Task: estimate the ωB97M(2) with measured sublimation enthalpies result for the reaction Mo(CH2CHCHCH2)3(g) + 3/2 (CH3)2NNH2(g) → Mo(s) + 3/2 CH3NCH2(g) + 21/4 C2H4(g) + 3/2 HCN(g) (remark: the same calculation in ωB97M-V missed its lab check).
Answer: reaction enthalpy at 298 K 1.67 eV

Q: What does ωB97M-V with measured sublimation enthalpies give for the reaction RuO4(g) + 4/5 Si2H6(g) → Ru(s) + 8/5 SiO(g) + 12/5 H2O(g) (remark: this method missed its lab check)?
A: The reaction enthalpy at 298 K is -7.86 eV.